First-principles data

## ordered MnAs₀.₂₅P₀.₇₅ (space group P6̄m2, hexagonal)
DFT-r2SCAN results
net moment: 0.00 μB/atom